Q: What does r²SCAN+rVV10 give for initially bare Rh(111), after adsorbing 16.1 N per nm² (0.75 nm² cell) (remark: a rebuilt layer, which a real surface needn't reach; from a provisional projection; r2SCAN+rVV10's magnetism here may be an artefact)?
A: The average back-bond ICOHP to Rh before surface modification (bonds that stay intact, surface Rh that receives 1 added N) is -1.20 eV and the ICOHP_avg,after of retained Rh–Rh back bonds for surface Rh coordinated by 1 added N is -1.03 eV.